{"compound": "C2 Si1 Ti1", "space_group": "P6₃mc", "method": "TASK", "calculated E_g (direct) [eV]": 1.452}